Simulation summary

Crystal	Symmetry	Method	Electronic density of states at the Fermi level N(EF) [per eV per atom]
GaHf2Zn3	#69	DFT (r2SCAN)	0.37